First-principles data

Au(001) on top of Ti-terminated Ti$_{5}$Si$_{3}$(0001)
functional: r2SCAN+rVV10
spacing: 1.05 Å

Re(0001) on YOF(0001) (rhombohedral oxyfluoride structure)
functional: r2SCAN+rVV10
spacing: 2.42 Å

Os(0001) on La2SiO5(−101) (X1 oxyorthosilicate structure)
functional: r2SCAN+rVV10
spacing: 2.11 Å

Au(111) on top of Nb$_{2}$O$_{5}$(100)
functional: r2SCAN+rVV10
spacing: 2.50 Å

RuAl(110) on top of Ti$_{2}$N(111)
functional: r2SCAN+rVV10
spacing: 2.17 Å

Pd(111) on top of Si-terminated La$_{2}$SiO$_{5}$(010)
functional: r2SCAN+rVV10
spacing: 1.96 Å

CuPd(110) on top of β-silicon nitride-structured Si$_{3}$N$_{4}$(10$\bar{1}$0)
functional: r2SCAN+rVV10
spacing: 1.82 Å

Cr(110) on NaF(110) (rock salt structure)
functional: r2SCAN+rVV10
spacing: 2.18 Å

Ni(001) on top of AlF$_{3}$(01$\bar{1}$2)
functional: r2SCAN+rVV10
spacing: 1.77 Å

Co(0001) on top of BaF$_{2}$(111)
functional: r2SCAN+rVV10
spacing: 2.29 Å

Ir(111) on top of MoN(10$\bar{1}$1)
functional: r2SCAN+rVV10
spacing: 1.99 Å

Pd(001) on Y2SiO5(−111) (X2 oxyorthosilicate structure)
functional: r2SCAN+rVV10
spacing: 1.66 Å

Ti(0001) on top of Ta$_{2}$C(01$\bar{1}$2)
functional: r2SCAN+rVV10
spacing: 1.78 Å

Bi(0001) on top of tetragonal zirconia-structured HfO$_{2}$(101)
functional: r2SCAN+rVV10
spacing: 2.55 Å

Cr(110) on top of CdF$_{2}$(110)
functional: r2SCAN+rVV10
spacing: 1.39 Å

CuZn(110) on top of diamond-structured C(001)
functional: r2SCAN+rVV10
spacing: 1.86 Å

Pt(001) on WO3(010) (monoclinic tungsten trioxide structure)
functional: r2SCAN+rVV10
spacing: 2.02 Å

Ni(001) on top of MgSiN$_{2}$(010)
functional: r2SCAN+rVV10
spacing: 1.66 Å

Cu(111) on top of BiOCl(001)
functional: r2SCAN+rVV10
spacing: 2.70 Å

RuAl(110) on top of polar orthorhombic hafnia-structured HfO$_{2}$(100)
functional: r2SCAN+rVV10
spacing: 1.61 Å

Zn(0001) on top of zinc blende-structured BN(110)
functional: r2SCAN+rVV10
spacing: 2.79 Å

Pb(111) on top of BaF$_{2}$(111)
functional: r2SCAN+rVV10
spacing: 2.93 Å

Au(111) on ZnO(11−20) (wurtzite structure)
functional: r2SCAN+rVV10
spacing: 2.34 Å

CoAl(110) on top of MgF$_{2}$(101)
functional: r2SCAN+rVV10
spacing: 2.11 Å

Pd(001) on top of α-silicon nitride-structured Si$_{3}$N$_{4}$(10$\bar{1}$0)
functional: r2SCAN+rVV10
spacing: 1.58 Å

Rh(111) on RhSi(001) (FeSi structure)
functional: r2SCAN+rVV10
spacing: 1.86 Å

Pt(111) on top of CoSi(110)
functional: r2SCAN+rVV10
spacing: 1.36 Å

Pd(111) on top of ZrSi$_{2}$(111)
functional: r2SCAN+rVV10
spacing: 1.43 Å

Ag(111) on top of CaF$_{2}$(110)
functional: r2SCAN+rVV10
spacing: 2.75 Å

Ag(001) on top of corundum-structured Ga$_{2}$O$_{3}$(01$\bar{1}$2)
functional: r2SCAN+rVV10
spacing: 2.15 Å

Ta(110) on top of baddeleyite-structured HfO$_{2}$(111)
functional: r2SCAN+rVV10
spacing: 1.37 Å

Ni(111) on top of C54-structured TiSi$_{2}$(111)
functional: r2SCAN+rVV10
spacing: 1.49 Å